First-principles data

formula; symmetry; theory; remark; formation energy from the elements [eV/atom]; lab value
IrBaGe3; I4mm, #107; r²SCAN; -; -0.56; -
SnNb2S6; P-3m1, #164; rVV10; -; -0.89; -
Rh3WMg2; P4/mmm, #123; SOGGA; -; -0.29; -
Ca2YSbO6; R3, #146; r²SCAN+D3(BJ); -; -2.98; -
InAl2As2Bi; P3m1; PBEsol+D3; -; -0.16; -
ZnNiY2Si2; Pmm2, #25; AM05; -; -0.76; -
In2ZnSc; P4/mmm, #123; TPSS; doubtful: it includes the strain energy of another functional's geometry; -0.34; -
AlY2Sc; P4/mmm; PET-MAD-S 1.6 (machine-learned potential); doubtful: it relaxed to a cell whose proportions differ from the given one's by over 8%; -0.20; -
VMoTa2S8; Pmm2, #25; LDA; doubtful: it includes the strain energy of another functional's geometry; -1.12; -
Nb3W5; I-4m2; PET-OMAD-S (machine-learned potential); -; -0.04; -
LaAs2P; Pm; r²SCAN; -; -0.92; -
Li3Sr3P2Sb; P-62m; GGA-PBEsol; -; -0.98; -
InCl3; C2/m; LDA; doubtful: it includes the strain energy of another functional's geometry; -1.30; formation enthalpy = -128.5 kcal/mol (298 K)
TaP2 (tantalum diphosphide); P6/mmm, #191; PET-MAD-S 1.6 (machine-learned potential); doubtful: it relaxed to a cell whose proportions differ from the given one's by over 8%; 0.38; -
Rh4Zr4As3P; P-43m, #215; r²SCAN; -; -1.17; -
Pb2SiGe3; Cm; r²SCAN; -; 0.19; -
MgHg2Be2S5; Imm2; PET-OMAD-S (machine-learned potential); -; -0.72; -
As2SSe2; C2/m, #12; rVV10; -; -0.15; -
AlGaB2P4; Amm2, #38; WC; doubtful: it includes the strain energy of another functional's geometry; -0.22; -
InK2CsCl6; R3, #146; optB88-vdW; doubtful: it includes the strain energy of another functional's geometry; -1.86; -
Zn6HgS6Se; R3m; HSE; -; -0.84; -
GaTiMg2; P4/mmm, #123; vdW-DF3-opt2; -; -0.14; -
Mn4PdCo3; Im-3m, #229; PET-OMat-S (machine-learned potential); -; -0.03; -
MoScN3; Ama2, #40; GGA-PBEsol; -; -0.89; -
Al3GaAs2PSb; Cm, #8; HSE; -; -0.49; -
Zn5S2SeTe2; Cm, #8; HSE; -; -0.77; -
ZnNa4AsP; R3m, #160; PET-OMat-S (machine-learned potential); -; -0.42; -
NbRb2SeBrCl4; I4mm, #107; GGA-PBEsol; -; -1.53; -
Mg4Pt2InAl; P-6m2; r²SCAN; -; -0.66; -
GaNi2La2As; P-6m2, #187; SevenNet-l3i5 (machine-learned potential); -; -0.82; -
SnNiLa; P63/mmc, #194; PET-OMat-S (machine-learned potential); -; -0.59; -
Ti3Cu2; I4/mmm; SevenNet-0 (machine-learned potential); -; -0.13; -